Simulation summary

Ga2AlInO6 (space group No. 146) was studied in DFT (LDA), where its mean electron effective mass equals 0.25 m_e.
Cs2TeBr3Cl3 (space group No. 42) was studied in DFT (PBEsol), where its mean electron effective mass equals 0.49 m_e.
Within mBJ, Al3InP2Sb2 (space group No. 8) is found to have a mean electron effective mass of 0.29 m_e.
HfZrSi2C4 (space group No. 8) was studied in DFT (PBEsol), where its mean electron effective mass equals 0.69 m_e.
Sr2ScVO6 (space group I4/m) was studied in DFT (LDA), where its mean electron effective mass equals 0.83 m_e.
MgZn4SeTe4 (space group No. 44) was studied in DFT (PBEsol), where its mean electron effective mass equals 0.10 m_e.
SnPtS2Se2 (space group No. 6) was studied in r2SCAN+rVV10, where its mean electron effective mass equals 0.45 m_e.
Within DFT (r2SCAN), NaLaSn2O6 (space group I-42m) is found to have a mean electron effective mass of 0.33 m_e.
Within DFT (PBE), a nanosheet of Ge2SSe (space group No. 11) (1L) is found to have a mean electron effective mass of 0.28 m_e.
Within DFT (LDA), a nanosheet of CdI2-type SnSe2 (layer count 2) is found to have a mean electron effective mass of 0.30 m_e.
Within BLYP+D3, Mg3ZnO4 (space group Cmmm) is found to have a mean electron effective mass of 0.31 m_e.
Within r2SCAN+rVV10, In3AlO6 (space group No. 146) is found to have a mean electron effective mass of 0.24 m_e.
MgCdZn4O6 (space group No. 8) was studied in vdW-DF-cx, where its mean electron effective mass equals 0.17 m_e.
A nanosheet of In3AlGa2Se4Te2 was studied in DFT (PBEsol), where its mean electron effective mass equals 0.18 m_e.
Ga2Al3P4As (space group No. 160) was studied in DFT (PBEsol), where its mean electron effective mass equals 0.34 m_e.
Within DFT (r2SCAN), La4Hf3TiO14 (space group R-3m) is found to have a mean electron effective mass of 2.44 m_e.
Within LDA (VWN)+U, NiClI (space group R3m) is found to have a mean electron effective mass of 1.69 m_e.
Within DFT (r2SCAN), SnGeO4 (space group No. 119) is found to have a mean electron effective mass of 0.25 m_e.
Mg2Cd2HgTeSe4 (space group C2) was studied in vdW-DF-cx, where its mean electron effective mass equals 0.11 m_e.
Within DFT (PBEsol), NaBaSrO6Cl (space group No. 216) is found to have a mean electron effective mass of 0.52 m_e.
ZrSiC2 (space group R3m) was studied in DFT (PBEsol), where its mean electron effective mass equals 0.49 m_e.
YSc3In2N6 (space group No. 12) was studied in DFT (LDA), where its mean electron effective mass equals 0.30 m_e.
Within PBE+D3(BJ), HfZrCl8 (space group P2) (remark: doubtful) is found to have a mean electron effective mass of 6.99 m_e.
Li2TiMoO6 (space group No. 146) was studied in revPBE (remark: doubtful), where its mean electron effective mass equals 1.65 m_e.